DFT results

Q: What does r²SCAN+rVV10 give for the reaction MoCl5 → MoCl4* + Cl* at a full inhibitor layer of benzenethiol (bound by PhSH + OH* → C6H5S* + H2O; 2.7 per nm²), less one molecule per cell, on amorphous Al₂O₃ with 7.2 OH/nm² (1.11 nm² cell) (remark: one patch of a glass that a learned potential made; the slab has a lower form)?
A: The reacting Mo–O bond distance at the saddle point is 3.34 Å, the reacting Cl–Al bond distance at the saddle point is 2.34 Å and the reacting Mo–Cl bond distance at the saddle point is 2.59 Å.

Q: What does transition-state theory on ωB97M-V//r²SCAN+rVV10 give for the reaction N-H* + N-SiH2I* → (N)2SiH2* + HI (later ligand exchange; following N-H* + SiH2I2 → N-SiH2I* + HI; the grafted Si is bonded to one NH of the surface) on β-Si3N4(0001) with 6.0 NH2 and 6.0 NH per nm² (1.50 nm² cell) (remark: r2SCAN+rVV10 missed its lab check on barriers; the products lie above the transition state)?
A: The log10[k(100 °C)/s⁻¹] is 2.5, the log10[k(200 °C)/s⁻¹] is 4.4, the log10[k(300 °C)/s⁻¹] is 5.6 and the log10[k(400 °C)/s⁻¹] is 6.5.

Q: What does PW6B95-D3(BJ)//ωB97X-D3(BJ) give for a ligand-exchange intermediate for SiCl₄(g) + AlH₃(g) → SiHCl₃(g) + AlH₂Cl(g) (singlet, with both the old and the new bonds) (remark: not checked against measurements)?
A: The H − H(separated reactants) at 298 K is -4.3 kJ mol⁻¹.

Q: What does CCSD(T)//PBE0-D3(BJ) give for the gas-phase reaction Lu(NEtMe)3 → LuH(NEtMe)2 + MeN=CHMe (remark: not checked against measurements; the saddle lies below the separated products)?
A: The single-step enthalpy barrier at 298 K is 84.3 kJ mol⁻¹.

Q: What does RPBE//rev-vdW-DF2 give for SiH₂Cl₂* on Si-terminated IrSi(011) (setting with b < a < c) (remark: the same calculation in rev-vdW-DF2 missed its lab check; some starts fell apart, so it may be short-lived)?
A: The E_ads (negative if bound) is 0.24 eV and the formation energy w.r.t. HCl(g) + SiH₄(g) + H₂(g) is -1.18 eV.

Task: estimate the PBEsol on r²SCAN geometries result for platinum on the ruthenium sublattice at the γus configuration for (101̄0) slip by 1/3[1̄21̄0] in Ru (#194) (remark: not checked against measurements; the reference site may not be converged).
Answer: segregation energy at the site closest to the fault plane (negative = bound) -0.230 eV

Task: estimate the HSE06 on r²SCAN geometries result for the recoil ejection of SiF from the surface of fluorine-terminated silicon (100) in the 2×1 reconstruction (one F at each end of every dimer) (kick 25° from the outward normal at a random open azimuth to the group SiF as a whole, which has 3 Si-Si bonds to the surface and whose Si lies 1.51 Å below the highest atom, 1.18 nm² cell at 0 K) (remark: the same calculation in r2SCAN missed its lab check on differences between elements' cohesive energies).
Answer: ΔE for removal of neutral SiF to infinity (all atoms frozen) 6.29 eV

Task: estimate the RPBE result for the Σ3 (112) twin boundary in B20 CoSi (remark: not checked against measurements).
Answer: ideal work of separation 3.18 J m⁻²

Q: What does ωB97X-D3(BJ) give for gaseous SiH2BrI⁺ (doublet, cation of: bromoiodosilane)?
A: The angle subtended at Si by H and I is 111 deg.

Q: What does PBE0-D3(BJ) give for gaseous Fe(dmap)3 (dmap: 1-dimethylamino-2-propoxo)?
A: The shortest Fe-O bond length (center to ligand) is 1.831 Å, the r_max(Fe–O), central atom to ligand is 1.880 Å, the shortest Fe-N bond length (center to ligand) is 2.238 Å, the r_max(Fe–N), central atom to ligand is 3.712 Å, the IAO charge on the central Fe is 1.71 e and the central-atom Fe charge from Bader charge analysis is 1.81 e.

Q: What does ωB97M-V//ωB97X-D3(BJ) give for the gas-phase dissociation RhCp(CO)(py)⁻ → RhCp(py)⁻ (rearranged) + CO (py: pyridine) (remark: not checked against measurements)?
A: The energy of dissociation at 0 K is 1.11 eV.

Q: What does RPBE//rev-vdW-DF2 give for iodine transfer from adsorbed CH₃I to the N-terminated ε-TaN(101̄1) surface to form adsorbed CH₃?
A: The ETS − EIS, with the adsorbed reactant as initial state is 0.59 eV and the ETS relative to the gas-phase reactant is -0.19 eV.

Q: What does r²SCAN (VASP) give for interstitial nitrogen at an intrinsic stacking fault on the (111) plane of Au (#225) (remark: not checked against measurements)?
A: The E_seg at the most favorable fault site, negative for attraction to the fault is -0.048 eV.

Q: What does r²SCAN-D4//PBE0-D3(BJ) give for the gas-phase reaction MoO2HBr → MoO2 + HBr (remark: not checked against measurements; the saddle lies below the separated products; the products need a change of spin)?
A: The single-step enthalpy barrier at 298 K is 266.1 kJ mol⁻¹.

Task: estimate the PBE0-D3(BJ)//ωB97X-D3(BJ) result for the gas-phase DEA reaction e⁻ + SeS → Se + S⁻ (remark: not checked against measurements).
Answer: thermodynamic threshold energy at 0 K 1.91 eV

Q: What does r²SCAN+rVV10//rev-vdW-DF2 give for the F-transfer step from adsorbed Al(CH₃)₂F to the Rh(211) surface, Al(CH₃)₂F* → Al(CH₃)₂* + F* (remark: the same calculation in rev-vdW-DF2 missed its lab check; the barrier may be far too high, as the path may not begin at the reactant's lowest pose; the slab's lower magnetic state isn't used)?
A: The ETS − EIS, with the adsorbed reactant as initial state is 1.41 eV and the ETS relative to the gas-phase reactant is -1.37 eV.

Task: estimate the ωB97M-V//ωB97X-D3(BJ) result for gaseous W(CO)(NO) (name: carbonyl(nitrosyl)tungsten) (remark: spin-contaminated).
Answer: energy of the optimised anion relative to the vertically formed anion -0.05 eV

Q: What does ωB97M-V//ωB97X-D3(BJ) give for electron-impact dissociative attachment of CH₃CF₃ gas forming CF₃CH₂ and H⁻ (parent molecule: 1,1,1-trifluoroethane) (remark: not checked against measurements)?
A: The thermodynamic threshold energy at 0 K is 3.73 eV.

Q: What does ωB97M-V//ωB97X-D3(BJ) give for the gas-phase dissociative ionization e⁻ + SnCl3(StBu) → SnCl3⁺ + StBu + 2 e⁻ (remark: not checked against measurements)?
A: The thermodynamic threshold energy at 0 K is 11.53 eV.

Q: What does PBE0-D3(BJ)//ωB97X-D3(BJ) give for dissociative ionization of gaseous Mo(CO)₄(PH₃) to Mo(CO)₃(PH₃)⁺ + CO + 2e⁻ by electron impact (remark: not checked against measurements)?
A: The thermodynamic threshold energy at 0 K is 9.28 eV.

Q: What does harmonic transition-state theory on r²SCAN+rVV10//rev-vdW-DF2 give for the reaction AlI* → Al* + I* on Al/Ni-terminated NiAl(110) precovered with 3.2 I per nm² (0.94 nm² cell) (remark: the same calculation in rev-vdW-DF2 missed its lab check on clean surfaces' barriers; the barrier may be too high, as the path starts above the reactants' lowest state; any barrier to entering the layer is left out; an earlier saddle may be higher)?
A: The base-10 logarithm of the reaction probability per incident gas molecule at 300 °C, if not blocked by the layer is 0.0.

Task: estimate the r²SCAN result for an In atom (bonded to 6 O; 3.72 Å from the defect) at an O vacancy holding one H (charge +1; as H on metal; the missing O was bonded to 3 In; nearest metals In at 2.0 Å, In at 2.2 Å, In at 2.5 Å, In at 3.2 Å and In at 3.7 Å) in amorphous In2O3 (remark: such values missed their lab check, which had only other elements; a learned potential made the glass).
Answer: quadrupole coupling constant C_Q of ¹¹⁵In 339 MHz and electric-field-gradient (EFG) asymmetry η 0.15

Q: What does LAK on r²SCAN geometries give for a Zn atom (neighbours O at 1.91, 1.98, 2.08 and 2.24 Å; H at 1.79 Å; nearest metal In at 3.08 Å; 1.79 Å from the defect) at interstitial H (charge -1; as H on metal; nearest metals Zn at 1.8 Å, In at 2.0 Å, Ga at 2.8 Å, Ga at 3.1 Å and In at 3.2 Å) in amorphous-phase InGaZnO₄ (remark: such values missed their lab check; a learned potential made the glass; usually not the lowest form at this charge)?
A: The ⁶⁷Zn quadrupole coupling constant (C_Q) is -22.5 MHz and the electric-field-gradient (EFG) asymmetry η is 0.76.

Q: What does RPBE ΔSCF on r²SCAN+rVV10 geometries give for a surface Ta atom (bonded to 10 Ta, and to C and O of the adsorbate; 0.1 Å above the adsorbate-free surface's top heavy atom; one of 4 alike) beside the adsorbed product of the step Ru(dmbd)(CO)3 → Ru(dmbd)(CO)2* + CO* (dmbd = 2,3-dimethylbutadiene) on pristine tantalum (110) substrate (coverage 0.81 per nm²) (remark: its lab check passed, but had no case like this; the product may have lower forms)?
A: The Ta 4f7/2 core-electron binding energy (CEBE) from EF on a scale anchored to one measured line is 22.20 eV and the Ta 4f7/2 chemical shift referenced to the substrate's own Ta 4f7/2 line is 0.64 eV.

Task: estimate the CCSD(T)//ωB97X-D3(BJ) result for the electron-impact fragmentation of SiH₂(PH₃) gas into the anion SiH₂⁻ and the cation PH₃⁺ (remark: not checked against measurements).
Answer: thermodynamic threshold energy at 0 K 9.68 eV

Q: What does LC-ωPBE-D3(BJ)/SMD//B3LYP-D4 with no outer waters give for the aqueous conversion of [Co(HO2)(H2O)5]²⁺ (octahedral, quintet, ligand bound by 1 O, protonated at O) to [Co(HO2)(H2O)5]²⁺ (octahedral, singlet, ligand bound by 1 O, protonated at O) (ligand, in any protonation state: peroxide) (remark: not checked against measurements; a ligand is largely a radical, so the oxidation state is only formal)?
A: The standard Gibbs energy difference (products − reactants) at 25 °C is 83.2 kJ mol⁻¹.

Task: estimate the LC-ωPBE-D3(BJ)/SMD//B3LYP-D4 result for the aqueous cleavage of the Ge-N bond of Ge(OH)3-NHGeH3 (a cluster model of germanium oxynitride) by H3PO4 (3 further explicit waters, etchant at 1 mol/L, associative path) (remark: this method missed its lab check).
Answer: G_rel of the reactant complex (RC) at 25 °C, with the infinitely separated reactants set to zero -4.0 kJ mol⁻¹, free energy of the Ge–O bond-forming transition state TS1 relative to the isolated reactants at 25 °C 8.1 kJ mol⁻¹, free energy of the adduct intermediate relative to the isolated reactants at 25 °C -24.9 kJ mol⁻¹, G_rel(TS2) at 25 °C (Ge–N bond rupture, isolated reactants = 0) 18.7 kJ mol⁻¹ and ΔG of the product complex vs. separated reactants (25 °C) -37.0 kJ mol⁻¹

Task: estimate the rev-vdW-DF2 result for substitutional Cu at the Mo site 2.4 Å below the Si-terminated Mo₃Si(110) surface (remark: this method missed its lab check on pure metals).
Answer: Cu_Mo defect formation energy with chemical potentials from solid Cu and solid Mo 1.34 eV and energy change on moving the impurity to this site from an equivalent site 4.1 Å below the surface -0.39 eV

Task: estimate the HSE06//r²SCAN+rVV10 result for HCl-covered hydroxylated anatase TiO₂(001) (terminal OH density 4.7 nm⁻², HCl coverage 1.6 nm⁻²) (1.28 nm² cell).
Answer: vacuum level offset between the modified and unmodified surfaces (modified minus unmodified), referenced to the bulk-like region of the slab -0.18 eV

Q: What does r²SCAN+rVV10 give for an isolated Cu adatom on one Au layer pseudomorphic with W(110) (remark: the added element's arrangement is assumed)?
A: The minimum adatom–Au distance in the ground-state adsorption geometry is 2.49 Å, the adatom height at the lowest-energy site, relative to the outermost atom of the clean surface is 1.75 Å, the net Bader charge at the lowest-energy adsorption site is 0.24 e and the magnitude of the adatom's Hirshfeld magnetic moment (spin only) at the lowest-energy site is 0.00 μ_B.

Task: estimate the LAK on r²SCAN geometries result for an O atom (neighbours In at 2.11 Å (which has 5 O), In at 2.23 Å (6 O), In at 2.25 Å (5 O), In at 2.42 Å (5 O); 2.62 Å from the defect) at an O vacancy (charge 0; the missing O was bonded to 3 In; nearest metals In at 1.8 Å, In at 1.8 Å, In at 3.0 Å, In at 3.2 Å and In at 3.5 Å) in amorphous oxide with a metal composition of In:Ga:Zn = 10:1:1 (remark: such values missed their lab check; a learned potential made the glass).
Answer: oxygen-17 quadrupolar coupling C_Q 3.67 MHz and electric-field-gradient (EFG) asymmetry η 0.18

Task: estimate the HSE06 on r²SCAN geometries result for an O atom (neighbours In at 2.03 Å (which has 5 O), In at 2.06 Å (4 O), Zn at 2.06 Å (5 O); 3.49 Å from the defect) at an O vacancy holding one H (charge 0; as H on metal; the missing O was bonded to 1 In and 2 Zn; nearest metals Zn at 1.8 Å, Zn at 2.2 Å, Zn at 2.8 Å, In at 3.0 Å and Zn at 3.3 Å) in amorphous In-Ga-Zn oxide (In:Ga:Zn = 1:1:2) (remark: a learned potential made the glass; it may ionize in a larger cell; this form is never the stable one in HSE06).
Answer: s-projected atomic spin population (PAW sphere) 0.009 electrons and p-electron spin moment of the atom within its PAW sphere 0.086 electrons